DFT results

formula, space group, case, theory, remark, result
CuHg3Te4, "P-43m, #215", -, PBE, -, density 7.31 g/cm³; energy above competing phases 25 meV/atom; cohesive energy 1.83 eV/atom; states at Fermi level 0.44 per eV per atom
Ba2Ca(O2)3, "C2/c, #15", -, HSE06, -, computed least direct gap 3.91 eV
BP grown at 1100 °C (anion share 1) with Be at a doping level of 10^19.05 cm⁻³, -, -, VASP (PBEsol), "in holes, at the solubility limit", log10 of the doping limit per cm³ 18.55
Pt2SnSb(10-10) surface, "P-6m2, #187", -, RPBE, -, adsorption energy of C by RPBE 4.02 eV; adsorption energy of CH3 by RPBE 0.71 eV; adsorption energy of C less that of CH3 by RPBE 3.31 eV
H|Si2|H with 15×10¹² holes per cm², -, -, "Our DFT code (LDA, charged gate)", -, Stark shift of the gap -5 meV; gate voltage -1.63 V; capacitance-equivalent thickness 1.69 nm
Mo2Zn3B2(0 1 0) surface, "Cmmm, #65", alternative termination, r²SCAN+rVV10, -, work function 4.6 eV
"cubic BN, doped with 10^18.78 cm⁻³ Be, grown at 900 °C with anion share 1 and 10^0 bar of hydrogen", -, -, our DFT code (r²SCAN), "hydrogen from H2 or its compound with the anion, whichever gives it the lower chemical potential", log10 of the holes per cm³ 18.09; supersaturation 0.469 eV
"4H-SiC crystal grown in hydrogen (10^−1 bar, 1350 °C, anion share 0.6) with Al incorporated at 10^18.8 cm⁻³", -, -, VASP (PBEsol with hybrid band edges), "hydrogen from H2 or its compound with the anion, whichever gives it the lower chemical potential", log10 of the holes per cm³ 16.42; acceptor level 0.354 eV; log10 of the compensating charge per cm³ 15.9; supersaturation -0.00694 eV
ZnAl8As9, P3m1, -, r2SCAN, -, volume 23 Å³ per atom
ThOCl, "R-3m, #166", -, r²SCAN+rVV10, -, volume 22 Å³ per atom
HfCd2B, "P-3m1, #164", -, r2SCAN, -, mean surface energy of the equilibrium shape 1.11 J/m²; share of the equilibrium shape on its main form of face 43 %; flatness of the equilibrium shape 1.71; elongation of the equilibrium shape 1; sphericity of the equilibrium shape 0.87; formation energy of a 5 nm particle -0.257 eV per atom
Ca3SbO(2 1 1) surface, "Pm-3m, #221", -, PBE, -, work function 2.8 eV